Simulation summary

Compound  Symmetry  Case  Functional  Result
Tl6MnI8  P-31m  -  r2SCAN+U+rVV10  average Tl Bader charge 0.60 e; average Mn Bader charge 1.22 e; average I Bader charge -0.60 e
Nb5Sn2Ge  I4/mcm  -  r2SCAN  average volume of niobium atoms by Bader partitioning 16.8 Å3; average volume of tin atoms by Bader partitioning 22.5 Å3; average volume of germanium atoms by Bader partitioning 17.9 Å3
SnO2Se2Cl8  C2/c  -  r2SCAN+rVV10  m_h* at 4° from [10−1] 2.6 mₑ; hole effective mass along b 7.7 mₑ; hole effective mass at 24° from the normal to the bc plane 8.3 mₑ
ZrCrFe  Amm2  -  r2SCAN  DOS at the Fermi level 0.85 per eV per atom
NaAmO2(CO3)  P63/mmc  -  r2SCAN  minimum C–O interatomic distance 1.29 Å; minimum Am–O interatomic distance 1.80 Å; minimum Na–O interatomic distance 2.82 Å
Hf3Co  Imm2  -  r2SCAN  zz component of the Co electric-field-gradient tensor in its principal axis system 5.25 ×10²¹ V/m²; electric field gradient asymmetry η at the cobalt nucleus 0.91; Co NQCC (absolute value) 53.3 MHz; position of the highest-frequency peak in the cobalt NQR spectrum 10.4 MHz
Tl4Ru2OCl10  I4/mmm  Mössbauer hyperfine parameters of 99Ru  r2SCAN+rVV10  δ_IS (Ru, rel. to Ru metal) -0.35 mm/s; eQV_zz(Ru) 0.72 mm/s; zz component of the Ru electric-field-gradient tensor in its principal axis system 9.32 ×10²¹ V/m²; electric field gradient asymmetry η at the ruthenium nucleus 0.00
LiLa(CO3)2  C2/c  -  r2SCAN  valence-band separation E_v1 − E_v2 0.00 eV
Sr2Cu3Ga5  P-4m2  -  r2SCAN  spectral width of the indefinite-permittivity range 0.00 eV; average interband dielectric loss factor ε″ over the 800–2500 nm band 35
CuS3Br  Pmna  -  r2SCAN  average Cu Bader charge 0.58 e; average S Bader charge -0.01 e; average Br Bader charge -0.55 e
NaAg2YF6  C2/m  -  r2SCAN shifted to the HSE06 gap  zero-frequency electronic refractive index 1.55; electronic contribution to the dielectric constant 2.41; real part of the complex refractive index at 589 nm 1.57; birefringence in the long-wavelength limit 0.007; double refraction for 589 nm light 0.008; Abbe number 60
LaMg5Ir2  Immm  -  r2SCAN  unscreened plasma energy of the conduction electrons 4.21 eV; minimum principal-axis bare plasma energy ħω_p,min 4.04 eV; energy of the lowest plasmon mode 11.81 eV; plasmonic FOM (−Re ε/Im ε) at 633 nm 0.47; solar absorptance at zero transmittance 35 %; luminous transmittance of a 10 nm thick film 30 %
Sr2NiIrGa4  Amm2  -  r2SCAN  imaginary dielectric function ε_2 (interband only) at 3 eV 8.1; imaginary dielectric function ε_2 (interband only) at 5 eV 6.1
MnPt2  Cmcm  -  r2SCAN  zz component of the Mn electric-field-gradient tensor in its principal axis system -1.80 ×10²¹ V/m²; electric field gradient asymmetry η at the manganese nucleus 0.77; Mn NQCC (absolute value) 14.3 MHz; position of the highest-frequency peak in the manganese NQR spectrum 3.95 MHz
KSb(SO4)2  P21/c  -  r2SCAN  K 3p PDOS per atom integrated over occupied states 6.0; occupied K 3p band center relative to the valence band maximum -10.36 eV; Sb 5s PDOS per atom integrated over occupied states 1.7; occupied Sb 5s band center relative to the valence band maximum -5.64 eV; Sb 5p PDOS per atom integrated over occupied states 1.4; occupied Sb 5p band center relative to the valence band maximum -4.22 eV
CrAlP  I4mm  -  r2SCAN shifted to the HSE06 gap  ordinary index n_o at 589 nm (E ⊥ c) 5.42; real part of the refractive index for E ∥ c at 589 nm 5.71
RbTaMoO6  Imma  -  r2SCAN  conduction-band effective mass 2.40 mₑ
BiCuSnTe3  P21/m  -  r2SCAN+rVV10  formation energy from the elements -0.16 eV/atom
Ca4RhPd3  P4/mmm  -  r2SCAN  formation energy from the elements -0.57 eV/atom
Rb2Ga4O7  P-31m  -  r2SCAN shifted to the HSE06 gap  zero-frequency electronic refractive index 1.84; electronic contribution to the dielectric constant 3.39; real part of the complex refractive index at 589 nm 1.87; birefringence in the long-wavelength limit 0.030; double refraction for 589 nm light 0.031; Abbe number 45
CaNi(SO4)2  C2/m  -  r2SCAN+U  effective electron mass in the b direction 35 mₑ
Y2AuGa8  P4/mmm  -  r2SCAN  average volume of yttrium atoms by Bader partitioning 15.3 Å3; average volume of gold atoms by Bader partitioning 23.4 Å3; average volume of gallium atoms by Bader partitioning 19.6 Å3
AcCuCl4  I41/a  -  r2SCAN+rVV10  Cu 3d PDOS per atom integrated over occupied states 9.8; occupied Cu 3d band center relative to the valence band maximum -0.47 eV; Ac 6d PDOS per atom integrated over occupied states 1.5; Ac 5f PDOS per atom integrated over occupied states 0.4; occupied Ac 5f band center relative to the valence band maximum -3.96 eV; Cl 3p PDOS per atom integrated over occupied states 5.4
Nb5Cu4Ge4  I4/m  -  r2SCAN  elastic constant C16 1.1 GPa